Simulation summary

* gaseous Ba(iPrCp)2: PBE0-D3(BJ) dipole moment 4.06 D, energy of the highest-lying occupied molecular orbital -5.56 eV, calculated energy difference between the LUMO and the HOMO 4.69 eV, E_ZPE 877.4 kJ mol⁻¹, S°_298 591 J/(mol K), harmonic wavenumber of the most intense infrared absorption 761 1/cm
* bixbyite indium(III) oxide (#206), C at the O position (C_O), charge state +4, C relaxed off-center, resembling an interstitial–vacancy pair, free-carrier scattering neglected: HSE06 (partly with r²SCAN force constants) + T-matrix and Boltzmann transport (remark: the same calculation in r2SCAN missed its lab check on dopants that give free carriers; the defect's scattering is probably a little low; the change in the bonds probably reaches beyond the atoms calculated; rough, as an atom is too loosely held to be harmonic) kL (300 K, defect conc. 1e17 cm⁻³) 12.7 W/mK, lattice thermal conductivity (LTC) with 1 × 10^18 defects/cm^3 at room temperature 12.7 W/mK, lattice heat conductivity for 1 × 10¹⁹ defects per cubic centimeter at room temperature 11.9 W/mK, lattice contribution to the thermal conductivity at room temperature with 1 × 10²⁰ defects per cm³ 8.63 W/mK
* methylated amorphous SiO2 (a model of SiOCH), with 2.8 Si-CH3 and 1.4 OH per nm², reaction O-H* + Ru(acac)3 → O-Ru(acac)2* + Hacac (Ru(acac)3 = tris(acetylacetonato)ruthenium) at a full inhibitor layer of bis(dimethylamino)dimethylsilane (bound by SiMe2(NMe2)2 + H* → SiC4H12N* + C2H7N; 0.7 per nm²), 1.45 nm² cell, gas at 10 Pa: transition-state theory on rev-vdW-DF2//r²SCAN+rVV10 (remark: not checked against measurements; crowded by its periodic images; one patch of a glass that a learned potential made; the slab may have a lower form; with estimated vibrations) log10 of the site-normalized net reaction rate in s⁻¹ at 150 °C, with competing channels neglected -24.6, log10 of the site-normalized net reaction rate in s⁻¹ at 250 °C, with competing channels neglected -20.8, log10 of the site-normalized net reaction rate in s⁻¹ at 350 °C, with competing channels neglected -18.3
* gas-phase dissociative ionization e⁻ + ZnEt(NMe2) → ZnEt⁺ + NMe2 + 2 e⁻: CCSD(T)//ωB97X-D3(BJ) (remark: not checked against measurements) thermodynamic threshold (T = 0 K) 10.09 eV
* Sn at the (11-22)[1-100] symmetric tilt grain boundary of hcp Ru, one solute per 0.95 nm² of boundary area: r2SCAN (remark: only its sign was checked against measurements; the host has moments that may be an artifact) solute-induced change in the work of separation per solute atom in the Rice-Wang model, lowest-energy site on either fracture surface (negative = embrittling) -2.32 eV, change in work of separation per area, solute in the most favourable surface site on either side of the fracture -0.39 J/m²
* amorphous InGaZnO4 generated with a cooling rate of 270 K/ps, In atom (with a share of the trapped electrons; neighbours O at 2.06, 2.15 and 2.63 Å; nearest metal In at 2.83 Å; 3.51 Å from the defect) at an O vacancy holding one H (charge -1; as H on metal; the missing O was bonded to 2 In, 1 Ga and 1 Zn; nearest metals Ga at 1.8 Å, Zn at 1.9 Å, In at 2.3 Å, In at 3.5 Å and In at 3.6 Å): HSE06 on r²SCAN geometries (remark: such values missed their lab check, which had only other elements; a learned potential made the glass; metals trap two of the electrons, and in HSE06 such forms are almost never as stable as charge +1; includes a lasting rearrangement of the glass) indium-115 quadrupolar coupling C_Q 455 MHz, EFG asymmetry parameter η 0.74
* the reaction SiH2Cl2* → SiHCl2* + H* on Si-terminated CoSi2(111) precovered with 16.1 Si per nm², 1.12 nm² cell: optB88-vdW//rev-vdW-DF2 (remark: the same calculation in rev-vdW-DF2 missed its lab check on clean surfaces' barriers) barrier height from the adsorbed reactant to the transition state 0.69 eV, reverse barrier height, Eb,rev, from products at infinite separation on the surface 1.50 eV, transition-state energy referenced to the vapor-phase reactant 0.28 eV
* Li2La2Ge3 (#63), crystal structure from r2SCAN, cell edges a, c, b in order of increasing length: r2SCAN ballistic conductance per unit area across the (001) plane 0.118 ×10¹⁵ S/m², ballistic conductance per unit area across the (100) plane 0.113 ×10¹⁵ S/m², ballistic conductance per unit area across the (010) plane 0.0581 ×10¹⁵ S/m², ballistic conductance per unit area across the (110) plane 0.112 ×10¹⁵ S/m², ballistic conductance per unit area across the (101) plane 0.116 ×10¹⁵ S/m², ballistic conductance per unit area across the (011) plane 0.113 ×10¹⁵ S/m²
* H-capped silicon (100)-(2×1) surface, one H on each atom of the dimers, reaction Si-H* + MoCp2H2 → Si-MoH(C5H5)2* + H2 (MoCp2H2 = bis(cyclopentadienyl)dihydridomolybdenum), 1.18 nm² periodic slab, gas held at 10 Pa: transition-state theory on HSE06-D3(BJ)//r²SCAN+rVV10 (remark: r2SCAN+rVV10 missed its lab check on sticking probabilities; with estimated vibrations) log10 of the surface reaction rate constant relative to the adsorbed state, k in s⁻¹, T = 250 °C -2.3
* alpha-beryllia, Ru at the Be position (Ru_Be): r2SCAN r_min(Ru–O), charge state q = 0 2.00 Å, off-centre displacement of the Ru atom at charge 0 0.27 Å, r_min(Ru–O), charge state q = -1 2.06 Å, off-centre displacement of the Ru atom at charge -1 0.04 Å, r_min(Ru–O), charge state q = -2 2.00 Å, off-centre displacement of the Ru atom at charge -2 0.36 Å
* gas-phase dissociative electron attachment e⁻ + SiMe2(OSiMe3)2 → CH3Si(O)(CH3)OSi(CH3)3 + SiMe3⁻, parent molecule: octamethyltrisiloxane: PBE0-D3(BJ)//ωB97X-D3(BJ) (remark: not checked against measurements) thermodynamic threshold (T = 0 K) 4.93 eV
* gas-phase dissociation SiCl3(dmp)⁻ → SiCl2(dmp) + Cl⁻, dmp: 3-dimethylaminopropyl: ωB97M-V//ωB97X-D3(BJ) (remark: not checked against measurements) ΔE_diss(0 K) 1.30 eV
* Si0.5Ge0.5(100)-(2×1) with one H on each dimer atom, after exchanging 3.3 H per nm² for Br, removal of one surface atom as GeBr4(g), 1.23 nm^2 surface supercell: rev-vdW-DF2//r²SCAN+rVV10 (remark: not checked against measurements; an upper bound; one random arrangement of the alloy) minimum removal energy over the sites sampled, any ligands coming from the surface 7.02 eV
* ZrO2 (zirconium dioxide) (#137), B at the O position (B_O), under the most favourable growth conditions for the dopant, Δμ_B = -1.35 eV and Δμ_O = -5.34 eV relative to the elemental phases: r²SCAN with HSE06 band edges (remark: not checked against measurements) formation energy in the -2 charge state with the Fermi level at the valence band maximum 13.85 eV, formation energy in the -3 charge state with the Fermi level at the valence band maximum 17.59 eV
* bare (111)-oriented iridium surface, surface Ir atom (bonded to 9 Ir, and to Cl of the adsorbate; level with the adsorbate-free surface's top heavy atom; one of 4 alike) beside reacted MoOCl4 (split into Cl3MoO (on Ir) and Cl (on Ir)), surface coverage 0.98 nm⁻²: RPBE ΔSCF on r²SCAN+rVV10 geometries (remark: its lab check passed, but had no case like this; other products may be lower) Ir 4f7/2 BE (vs. EF, one-point calibration to experiment) 60.48 eV, EB(Ir 4f7/2) − EB(substrate Ir 4f7/2) -0.33 eV
* GaN (gallium(III) nitride), O–F complex (O_N–F_i), charge +1, spin 1/2, about C1 symmetry, nucleus: Ga with 4 N at 1.89 to 1.95 Å, 1.89 Å from the atom with the most spin: r²SCAN on HSE06 geometries (remark: this charge is never the stable one; the isotropic part lacks core polarization; in a test radical the isotropic part was over 25% off the all-electron value) A_iso(⁶⁹Ga) -108 MHz, axial hyperfine coupling constant b of ⁶⁹Ga (with A∥ = a + 2b) 1.54 MHz